DFT results

Crystal, Symmetry, Theory, Remark, Result
CsLiZnO2, I-4m2, DFT-PBEsol, -, elastic stiffness c33 85.51 GPa; elastic stiffness c44 12.44 GPa; Poisson's ratio (Voigt–Reuss–Hill average) 0.286; longitudinal wave velocity of the polycrystalline aggregate 4.183 km/s; isotropic aggregate V_S 2.291 km/s; Debye temperature derived from elastic moduli 309.5 K
BaMg4Pb2Si, P4/mmm, DFT-PBEsol, -, elastic stiffness c33 57.79 GPa; elastic stiffness c44 25.92 GPa; Poisson's ratio (Voigt–Reuss–Hill average) 0.268; longitudinal wave velocity of the polycrystalline aggregate 3.700 km/s; isotropic aggregate V_S 2.084 km/s; Debye temperature derived from elastic moduli 231.0 K
CoPtNi2N, No. 123, DFT-PBEsol, not the ground state, elastic stiffness c33 417.2 GPa; elastic stiffness c44 84.61 GPa; max. Γ phonon freq. (computed cell) 690.2 cm⁻¹; maximum spin magnetic moment on a single atom 1.271 μ_B; Poisson's ratio (Voigt–Reuss–Hill average) 0.349; longitudinal wave velocity of the polycrystalline aggregate 5.526 km/s
BaZn3Al, No. 107, DFT-HSE06, -, elastic stiffness c33 54.31 GPa; elastic stiffness c44 26.19 GPa; Poisson's ratio (Voigt–Reuss–Hill average) 0.293; longitudinal wave velocity of the polycrystalline aggregate 3.733 km/s; isotropic aggregate V_S 2.021 km/s; Debye temperature derived from elastic moduli 235.7 K
MgAg3B, No. 194, DFT-PBEsol, -, elastic stiffness c33 144.4 GPa; elastic stiffness c44 62.16 GPa; Poisson's ratio (Voigt–Reuss–Hill average) 0.317; longitudinal wave velocity of the polycrystalline aggregate 4.681 km/s; isotropic aggregate V_S 2.423 km/s; Debye temperature derived from elastic moduli 325.5 K
SrMgTaPt2, No. 119, DFT-PBEsol, -, elastic stiffness c33 148.1 GPa; elastic stiffness c44 33.09 GPa; isotropically averaged Drude plasma energy 2.623 eV; basal-plane Drude plasma energy ħω_p 2.737 eV; ω_p ∥ c 2.380 eV; (ρλ)_avg over directions 15.04 10⁻¹⁶ Ω m²
SnTiSSe3, No. 156, rVV10, -, elastic stiffness c33 36.71 GPa; elastic stiffness c44 9.11 GPa; Poisson's ratio (Voigt–Reuss–Hill average) 0.272
CsSnO6I, No. 149, PBE0+SOC, -, elastic stiffness c33 48.71 GPa; elastic stiffness c44 10.93 GPa; Poisson's ratio (Voigt–Reuss–Hill average) 0.309; longitudinal wave velocity of the polycrystalline aggregate 4.147 km/s; isotropic aggregate V_S 2.179 km/s; Debye temperature derived from elastic moduli 274.6 K
RbCdSbF6, P312, DFT-PBEsol, -, elastic stiffness c33 19.64 GPa; elastic stiffness c44 9.88 GPa; Poisson's ratio (Voigt–Reuss–Hill average) 0.393; longitudinal wave velocity of the polycrystalline aggregate 2.799 km/s; isotropic aggregate V_S 1.175 km/s; Debye temperature derived from elastic moduli 145.1 K
CuSnBiTe, R3m, DFT-PBEsol, -, elastic stiffness c33 82.99 GPa; elastic stiffness c44 11.67 GPa; Poisson's ratio (Voigt–Reuss–Hill average) 0.339; longitudinal wave velocity of the polycrystalline aggregate 3.135 km/s; isotropic aggregate V_S 1.548 km/s; Debye temperature derived from elastic moduli 165.5 K
Sc2AuZnSi2, No. 187, DFT-r2SCAN, -, elastic stiffness c33 93.30 GPa; elastic stiffness c44 62.28 GPa; Poisson's ratio (Voigt–Reuss–Hill average) 0.276; longitudinal wave velocity of the polycrystalline aggregate 5.170 km/s; isotropic aggregate V_S 2.875 km/s; Debye temperature derived from elastic moduli 367.7 K
CaAgF4, No. 140, DFT-PBEsol, -, elastic stiffness c33 141.8 GPa; elastic stiffness c44 30.47 GPa; Poisson's ratio (Voigt–Reuss–Hill average) 0.332; longitudinal wave velocity of the polycrystalline aggregate 5.062 km/s; isotropic aggregate V_S 2.538 km/s; Debye temperature derived from elastic moduli 354.8 K
LiSrSb, P4/nmm, DFT-PBEsol, -, elastic stiffness c33 47.85 GPa; elastic stiffness c44 26.15 GPa; Poisson's ratio (Voigt–Reuss–Hill average) 0.215; longitudinal wave velocity of the polycrystalline aggregate 3.957 km/s; isotropic aggregate V_S 2.384 km/s; Debye temperature derived from elastic moduli 261.6 K
HfNbInC, No. 164, DFT-PBEsol, -, elastic stiffness c33 273.4 GPa; elastic stiffness c44 103.1 GPa; Poisson's ratio (Voigt–Reuss–Hill average) 0.224; longitudinal wave velocity of the polycrystalline aggregate 5.420 km/s; isotropic aggregate V_S 3.235 km/s; Debye temperature derived from elastic moduli 420.3 K
ScTa2Ru3, No. 123, DFT-PBEsol, -, elastic stiffness c33 325.1 GPa; elastic stiffness c44 88.99 GPa; isotropically averaged Drude plasma energy 3.969 eV; basal-plane Drude plasma energy ħω_p 4.518 eV; ω_p ∥ c 2.535 eV; (ρλ)_avg over directions 14.06 10⁻¹⁶ Ω m²
In2GaN2As, No. 156, DFT-PBEsol, -, elastic stiffness c33 186.5 GPa; elastic stiffness c44 33.93 GPa; Poisson's ratio (Voigt–Reuss–Hill average) 0.333; Vickers hardness H_V from an empirical formula 5.843 GPa; longitudinal wave velocity of the polycrystalline aggregate 4.950 km/s; isotropic aggregate V_S 2.475 km/s
Ta4BN, No. 119, DFT-PBEsol, -, elastic stiffness c33 215.2 GPa; elastic stiffness c44 79.57 GPa; isotropically averaged Drude plasma energy 3.355 eV; basal-plane Drude plasma energy ħω_p 3.780 eV; ω_p ∥ c 2.280 eV; (ρλ)_avg over directions 13.74 10⁻¹⁶ Ω m²
BaSnF6, No. 166, DFT-PBEsol, -, elastic stiffness c33 111.5 GPa; elastic stiffness c44 17.16 GPa; Poisson's ratio (Voigt–Reuss–Hill average) 0.320; longitudinal wave velocity of the polycrystalline aggregate 4.074 km/s; isotropic aggregate V_S 2.098 km/s; Debye temperature derived from elastic moduli 283.8 K
BaCoCuP2, I-4m2, DFT-PBEsol, -, elastic stiffness c33 107.8 GPa; elastic stiffness c44 51.73 GPa; Poisson's ratio (Voigt–Reuss–Hill average) 0.282; longitudinal wave velocity of the polycrystalline aggregate 4.793 km/s; isotropic aggregate V_S 2.640 km/s; Debye temperature derived from elastic moduli 334.9 K
Sr4MgAg, No. 123, DFT-PBEsol, -, elastic stiffness c33 29.20 GPa; elastic stiffness c44 13.93 GPa; isotropically averaged Drude plasma energy 3.487 eV; basal-plane Drude plasma energy ħω_p 3.588 eV; ω_p ∥ c 3.276 eV; (ρλ)_avg over directions 18.95 10⁻¹⁶ Ω m²
Ru4Zn2AlGe, No. 123, DFT-PBEsol, -, elastic stiffness c33 312.4 GPa; elastic stiffness c44 135.5 GPa; Poisson's ratio (Voigt–Reuss–Hill average) 0.302; longitudinal wave velocity of the polycrystalline aggregate 6.009 km/s; isotropic aggregate V_S 3.198 km/s; Debye temperature derived from elastic moduli 450.1 K
KCu4S3, No. 123, DFT-PBEsol, -, elastic stiffness c33 69.41 GPa; elastic stiffness c44 19.56 GPa; Poisson's ratio (Voigt–Reuss–Hill average) 0.324; longitudinal wave velocity of the polycrystalline aggregate 4.135 km/s; isotropic aggregate V_S 2.108 km/s; Debye temperature derived from elastic moduli 275.0 K
CdAgPt2In2, P-4m2, DFT-HSE06, -, elastic stiffness c33 111.6 GPa; elastic stiffness c44 4.21 GPa; Poisson's ratio (Voigt–Reuss–Hill average) 0.463; longitudinal wave velocity of the polycrystalline aggregate 3.120 km/s; isotropic aggregate V_S 0.816 km/s; Debye temperature derived from elastic moduli 99.66 K
TiZr3Nb2N6, P-6m2, DFT-PBEsol, -, elastic stiffness c33 586.3 GPa; elastic stiffness c44 120.0 GPa; Poisson's ratio (Voigt–Reuss–Hill average) 0.272; longitudinal wave velocity of the polycrystalline aggregate 8.134 km/s; isotropic aggregate V_S 4.549 km/s; Debye temperature derived from elastic moduli 680.2 K
Sr2AuN, No. 166, DFT-PBEsol, -, elastic stiffness c33 90.10 GPa; elastic stiffness c44 29.08 GPa; Poisson's ratio (Voigt–Reuss–Hill average) 0.278; longitudinal wave velocity of the polycrystalline aggregate 3.460 km/s; isotropic aggregate V_S 1.917 km/s; Debye temperature derived from elastic moduli 222.6 K
Ca3Zn, No. 187, DFT-PBEsol, -, elastic stiffness c33 45.66 GPa; elastic stiffness c44 9.46 GPa; isotropically averaged Drude plasma energy 3.107 eV; basal-plane Drude plasma energy ħω_p 2.710 eV; ω_p ∥ c 3.778 eV; (ρλ)_avg over directions 20.38 10⁻¹⁶ Ω m²
TaWMoC3, No. 146, DFT-PBEsol, -, elastic stiffness c33 875.1 GPa; elastic stiffness c44 225.9 GPa; isotropically averaged Drude plasma energy 4.606 eV; basal-plane Drude plasma energy ħω_p 4.701 eV; ω_p ∥ c 4.409 eV; (ρλ)_avg over directions 10.80 10⁻¹⁶ Ω m²
NaAcSeTe, No. 160, DFT-PBEsol, -, elastic stiffness c33 33.63 GPa; elastic stiffness c44 15.13 GPa; Poisson's ratio (Voigt–Reuss–Hill average) 0.267; longitudinal wave velocity of the polycrystalline aggregate 2.948 km/s; isotropic aggregate V_S 1.662 km/s; Debye temperature derived from elastic moduli 172.5 K
ScNbP2, No. 160, DFT-PBEsol, -, elastic stiffness c33 253.7 GPa; elastic stiffness c44 122.5 GPa; Poisson's ratio (Voigt–Reuss–Hill average) 0.245; longitudinal wave velocity of the polycrystalline aggregate 7.272 km/s; isotropic aggregate V_S 4.224 km/s; Debye temperature derived from elastic moduli 545.3 K
TlGaS2, No. 140, DFT-PBEsol, -, elastic stiffness c33 92.65 GPa; elastic stiffness c44 6.49 GPa; Poisson's ratio (Voigt–Reuss–Hill average) 0.302; longitudinal wave velocity of the polycrystalline aggregate 2.922 km/s; isotropic aggregate V_S 1.557 km/s; Debye temperature derived from elastic moduli 179.0 K
Ca2RuRhGe2, P-4m2, DFT-PBEsol, -, elastic stiffness c33 92.71 GPa; elastic stiffness c44 34.87 GPa; isotropically averaged Drude plasma energy 2.760 eV; basal-plane Drude plasma energy ħω_p 2.975 eV; ω_p ∥ c 2.270 eV; (ρλ)_avg over directions 21.27 10⁻¹⁶ Ω m²
HfIr2Si2, No. 139, DFT-HSE06, -, elastic stiffness c33 432.5 GPa; elastic stiffness c44 92.32 GPa; Poisson's ratio (Voigt–Reuss–Hill average) 0.288; longitudinal wave velocity of the polycrystalline aggregate 5.419 km/s; isotropic aggregate V_S 2.955 km/s; Debye temperature derived from elastic moduli 396.0 K